Simulation summary

compound, space group, case, theory, remark, result
YbCr₂Si₂(100) slab, I4/mmm, 5.6 Å film, mBEEF, doubtful; 4f moments left out, density of electronic states g(E) within roughly 0.2 eV on either side of the Fermi level 0.587 states/eV per atom; spin polarisation of the electronic states near the Fermi level -12.95 %; maximum local spin moment 3.253 Bohr magnetons
Au₃CuIn, -, "(100)-cut slab, about 8 Å thick (on the ordered crystal's own axes), with Sn for the outermost In", DFT-PBEsol, -, density of electronic states g(E) within roughly 0.2 eV on either side of the Fermi level 0.415 states/eV per atom
BaCu₂P₂, P4/nmm, -, r²SCAN+D3(BJ), -, density of electronic states g(E) within roughly 0.2 eV on either side of the Fermi level 0.382 states/eV per atom
Fe₂Co₃Pt₄(001) slab, C2/m, 22.5 Å film, DFT (LDA), -, density of electronic states g(E) within roughly 0.2 eV on either side of the Fermi level 1.065 states/eV per atom; spin polarisation of the electronic states near the Fermi level -55.42 %; maximum local spin moment 2.811 Bohr magnetons